First-principles data

r²SCAN run on intermetallic MgPdAgGa(110) slab [F-43m, No. 216], top layer MgPdAgGa, then MgPdAgGa finished: E_vac − E_F = 4.36 eV
r²SCAN run on L12 Ru3Nb(110) slab [Pm-3m, No. 221], top layer NbRu, then 2 Ru finished: E_vac − E_F = 4.14 eV
r²SCAN run on palladium germanide Pd25Ge9 [P-3, No. 147], (10-10)-oriented surface, top layer Pd, then Pd and Pd4Ge3 finished: E_vac − E_F = 4.72 eV
r²SCAN run on intermetallic LaRhPd(001) slab [Imma, No. 74], top layer 2 Pd, then La finished: E_vac − E_F = 3.85 eV
r²SCAN run on intermetallic TbZn3(100) slab [Pnma, No. 62], top layer half a plane of Zn, then Zn and Zn finished: E_vac − E_F = 4.15 eV
r²SCAN+rVV10 run on BeCu2GeTe4(110) slab [I-4, No. 82], top layer CuBeTe2, then CuGeTe2 finished: E_vac − E_F = 5.31 eV
r²SCAN run on Heusler MnNi2Sb(100) slab [Fm-3m, No. 225], top layer half a plane of Ni, then MnSb finished: E_vac − E_F = 4.30 eV
r²SCAN run on iron aluminum silicide Fe2AlSi [Pm-3m, No. 221], (100)-oriented surface, top layer 4 Fe, then AlSi3 finished: E_vac − E_F = 4.38 eV
r²SCAN run on D019 Mn3Ga [P63/mmc], (10-11) surface, ending in 2 Mn over MnGa finished: E_vac − E_F = 3.87 eV
r²SCAN run on cerium thulium sulfide Ce4Tm11S22 [C2/m, No. 12], (001)-oriented surface, top layer S, then S and 2 S finished: E_vac − E_F = 5.37 eV
r²SCAN run on B19 AuTi(101) slab [Pmma, No. 51], top layer half a plane of Au, then Au finished: E_vac − E_F = 4.55 eV
r²SCAN run on Li2TaO3 [Immm], (101) surface, ending in LiO over O finished: E_vac − E_F = 2.25 eV
r²SCAN run on magnesium iridium silicide Mg3Ir3Si8 [F-43m, No. 216], (100)-oriented surface, top layer 2 Mg, then 2 Si finished: E_vac − E_F = 3.56 eV
r²SCAN run on intermetallic BaPtAuSn2(101) slab [P4/nmm, No. 129], top layer AuSn, then PtSn finished: E_vac − E_F = 4.55 eV
r²SCAN run on intermetallic La2MgGa7(100) slab [P-4m2, No. 115], top layer LaMgGa3, then LaGa4 finished: E_vac − E_F = 3.70 eV
r²SCAN run on BaSrZn [I4mm], (103) surface, ending in Ba over Zn finished: E_vac − E_F = 2.61 eV
r²SCAN run on intermetallic CeCu2Zn3(10-11) slab [P6/mmm, No. 191], top layer Zn, then Cu finished: E_vac − E_F = 4.21 eV
r²SCAN run on HoIr2Si2 [P4/nmm], (101) surface, ending in 2 Ho over IrSi finished: E_vac − E_F = 2.75 eV
r²SCAN run on Pd2YGeSi(001) slab [I4mm, No. 107], top layer half a plane of Ge, then 2 Pd finished: E_vac − E_F = 4.58 eV
r²SCAN run on niobium vanadium tin carbide Nb3VSn2C2 [P3m1, No. 156], (10-11)-oriented surface, top layer Nb, then C finished: E_vac − E_F = 3.59 eV
r²SCAN run on lithium germanide LiGe [I4_1/amd, No. 141], (103)-oriented surface, top layer Li2Ge, then Ge and LiGe finished: E_vac − E_F = 3.37 eV
r²SCAN run on Ta6MoIr [I4/mmm], (101) surface, ending in half a plane of Ir over Ta finished: E_vac − E_F = 4.29 eV
r²SCAN+rVV10 run on SbTeSe3(001) slab [P2_1/m, No. 11], top layer Se, then Se and Sb finished: E_vac − E_F = 5.53 eV
r²SCAN run on Zn2GeAs4(100) slab [Pnma, No. 62], top layer As, then Zn2GeAs finished: E_vac − E_F = 5.05 eV